DFT results

Ga3Se4 [R-3m] / r²SCAN+rVV10 / B_0: 46 GPa
Bi₇PtSb₂₄Se₄₈ [P1] / r²SCAN+rVV10 / B_0: 27 GPa
BaPt₅ [P6/mmm] / r²SCAN+rVV10 / B_0: 174 GPa
B₃Ca₄N₆Na [Im-3m] / r2SCAN / B_0: 91 GPa